DFT results

Co$_3$FeNi$_3$Pt in Pmm2, #25, -2.4% uniaxial strain along [010]
functional: MACE-MPA-0 (machine-learned potential)
E$_{strain}$: 7.000 meV atom⁻¹
stress along the uniaxial loading direction (positive for tension): -7.895 GPa

GaBPSb in P3m1, +1.6% biaxial strain in the (10-10) plane
functional: PET-MAD-S 1.6 (machine-learned potential)
E$_{strain}$: 6.486 meV atom⁻¹
mean in-plane stress σ$_∥$ (positive = tensile): 3.246 GPa

Ge$_3$NiPt$_7$Si$_5$ in Pm, #6, +2.4% biaxial strain in the (001) plane
functional: MACE-MPA-0 (machine-learned potential)
E$_{strain}$: 11.16 meV atom⁻¹
mean in-plane stress σ$_∥$ (positive = tensile): 4.561 GPa

C$_2$SiSn in P-4m2, #115, +3% biaxial strain in the (110) plane
functional: rSCAN
E$_{strain}$: 21.78 meV atom⁻¹
mean in-plane stress σ$_∥$ (positive = tensile): 8.807 GPa

Al$_4$GaSb$_5$ in Imm2, #44, -0.75% biaxial strain in the (100) plane
functional: PBEsol
E$_{strain}$: 1.153 meV atom⁻¹
mean in-plane stress σ$_∥$ (positive = tensile): -0.824 GPa

GeO$_8$SiSn$_2$ in C2, #5, +3% uniaxial strain along [100], other dimensions held
functional: MACE-MPA-0 (machine-learned potential)
E$_{strain}$: 1.553 meV atom⁻¹
stress along the uniaxial loading direction (positive for tension): 0.932 GPa

calcium hexaboride in Pm-3m, #221, +2.4% biaxial strain in the (110) plane, other dimensions held
functional: r2SCAN+rVV10
E$_{strain}$: 12.77 meV atom⁻¹
mean in-plane stress σ$_∥$ (positive = tensile): 7.989 GPa

Al2PAs in R3m, -1.5% biaxial strain in the (0001) plane
functional: PBE
E$_{strain}$: 5.448 meV atom⁻¹
mean in-plane stress σ$_∥$ (positive = tensile): -2.640 GPa